Calculated properties

[PET-OMat-S (machine-learned potential)] Cr₂Ag₂SiS₆ (C2/m, monoclinic), (010) surface plane, t_film = 5.1 Å (remark: not the ground state): surface energy = 0.61 J/m²
[MACE-MPA-0 (machine-learned potential)] In₄CuAg₂ (C2/m, monoclinic), (001) surface plane, t_film = 10.5 Å: surface energy = 0.55 J/m²